First-principles data

Compound  Symmetry  Theory  Superconducting temperature by anisotropic Eliashberg theory [K]
CaBeSi  P-6m2  anisotropic Eliashberg theory in PBEsol  1.0
gamma-TiAl  P4/mmm  anisotropic Eliashberg theory in PBEsol  1.7